Simulation summary

| formula | symmetry | system | theory | remark | result |
|---|---|---|---|---|---|
| ordered HgSe0.375Te0.625 | P3m1, no. 156 | - | Stillinger-Weber (force field) | - | lowest zone-center optical phonon frequency (negative if imaginary) 14.63 cm-1 |
| ZnCd4SeTe4 | R3m, no. 160 | - | Stillinger-Weber (force field) | - | lowest zone-center optical phonon frequency (negative if imaginary) 30.35 cm-1 |
| Ga2Al2SSe5 | Cm, no. 8 | - | PET-MAD-S 1.6+D3(BJ) (machine-learned potential) | - | lowest zone-center optical phonon frequency (negative if imaginary) -74.01 cm-1 |
| Zn4Ag5V | P4/mmm, no. 123 | - | PBEsol | - | lowest zone-center optical phonon frequency (negative if imaginary) 41.86 cm-1 |
| GeSeTe | P1, no. 1 | - | rev-vdW-DF2 | - | lowest zone-center optical phonon frequency (negative if imaginary) 38.88 cm-1 |
| C4H5N3Se | P-1, no. 2 | at 3 GPa | PET-OMat-S+D3(BJ) (machine-learned potential) | - | lowest zone-center optical phonon frequency (negative if imaginary) 63.97 cm-1 |
| TiZn2Te4 | I-42m, no. 121 | - | PET-OMAD-S (machine-learned potential) | - | lowest zone-center optical phonon frequency (negative if imaginary) 46.34 cm-1 |
| Au6PtCd | I4/mmm, no. 139 | - | MACE-MPA-0 (machine-learned potential) | - | lowest zone-center optical phonon frequency (negative if imaginary) 50.33 cm-1 |
| Na3BiSe4 | Cmmm | - | PET-OMAD-S (machine-learned potential) | - | lowest zone-center optical phonon frequency (negative if imaginary) 44.58 cm-1 |
| Ga3TiZr2 | P4/mmm, no. 123 | - | PBEsol | - | lowest zone-center optical phonon frequency (negative if imaginary) 82.49 cm-1 |
| Pb3GeSe4 | I4/mmm, no. 139 | - | PBEsol | - | lowest zone-center optical phonon frequency (negative if imaginary) -111.8 cm-1; R(589 nm) 62.21 %; n at 589 nm 5.967; imaginary part of the refractive index at 589 nm 3.823; n at 193 nm 1.087; imaginary part of the refractive index at 193 nm 1.372 |
| C10H4N2S2 | P-1, no. 2 | - | PET-OMAD-S+D3(BJ) (machine-learned potential) | - | lowest zone-center optical phonon frequency (negative if imaginary) 67.35 cm-1 |
| AgPd3Nb2 | P4mm, no. 99 | - | SevenNet-0 (machine-learned potential) | - | lowest zone-center optical phonon frequency (negative if imaginary) 72.69 cm-1 |
| CdHgSSe | R3m | - | Stillinger-Weber (force field) | - | lowest zone-center optical phonon frequency (negative if imaginary) 41.28 cm-1 |
| Yb6TaO12 | R-3 | - | MACE-MPA-0 (machine-learned potential) | doubtful: this method may have relaxed the cell to another structure than the given one | lowest zone-center optical phonon frequency (negative if imaginary) 69.63 cm-1 |
| NbTaY2Si2 | P-4m2, no. 115 | - | HSE03 | - | lowest zone-center optical phonon frequency (negative if imaginary) 127.6 cm-1 |